{"formula": "thermal ALD of Mo2N on Mo/N-terminated β-Mo2N(001) from Mo(N(CH3)2)4, then NH3", "case": "doses: 10 Pa for 2 s then 100 Pa for 10 s, with 5 s purges", "xc": "a mean-field microkinetic model on r²SCAN+rVV10//rev-vdW-DF2 (worse than guessing on published processes)", "remark": "this model missed its lab check; the model lacks some of a nitride's states, so a lack of growth may be false; the model has no sink for the precursor's carbon, so any that stays limits growth; saturation is unsure, as dense layers rebuild the surface; no growth of Mo2N, with solid C favoured; that may be false, as this functional puts deposition too far uphill", "net Mo atom uptake per ALD cycle at 100 °C [atoms/nm²]": 0.00, "net N atom uptake per ALD cycle at 100 °C [atoms/nm²]": 0.00, "net Mo atom uptake per ALD cycle at 200 °C [atoms/nm²]": 0.00, "net N atom uptake per ALD cycle at 200 °C [atoms/nm²]": 0.00, "net Mo atom uptake per ALD cycle at 300 °C [atoms/nm²]": 0.0069, "net N atom uptake per ALD cycle at 300 °C [atoms/nm²]": 0.0069}
{"formula": "thermal ALD of Mo5Si3 on Si-terminated Mo5Si3(110) from Mo(CO)6, then SiCl4, then H2", "case": "doses: 10 Pa for 2 s then 100 Pa for 10 s then 100 Pa for 10 s, with 5 s purges", "xc": "a mean-field microkinetic model on RPBE//rev-vdW-DF2 (worse than guessing on published processes)", "remark": "this model missed its lab check; growth from the precursor alone may be false; the model has no sink for the precursor's carbon, so any that stays limits growth; no growth of Mo5Si3; that may be false, as this functional puts deposition too far uphill", "net Mo atom uptake per ALD cycle at 100 °C [atoms/nm²]": 0.00, "net Si atom uptake per ALD cycle at 100 °C [atoms/nm²]": 0.00, "net Mo atom uptake per ALD cycle at 200 °C [atoms/nm²]": 0.00, "net Si atom uptake per ALD cycle at 200 °C [atoms/nm²]": 0.00, "net Mo atom uptake per ALD cycle at 300 °C [atoms/nm²]": 0.00, "net Si atom uptake per ALD cycle at 300 °C [atoms/nm²]": 0.00}